{"compound": "reaction Ru(dmbd)(CO)3* → Ru(dmbd)(CO)2* + CO* on Ru(10-15) precovered with 5.9 CO per nm²", "system": "1.69 nm² cell, dmbd: 2,3-dimethylbutadiene", "method": "harmonic transition-state theory on optB88-vdW//rev-vdW-DF2", "remark": "the same calculation in rev-vdW-DF2 missed its lab check on clean surfaces' barriers; no saddle, and the path may rise further; may be too fast, as any rise to the separated fragments isn't counted", "log10 of the rate constant of the forward reaction in s⁻¹ at 200 °C": 10.0, "log10 of the rate constant of the forward reaction in s⁻¹ at 300 °C": 10.5, "log10 of the rate constant of the forward reaction in s⁻¹ at 400 °C": 10.8}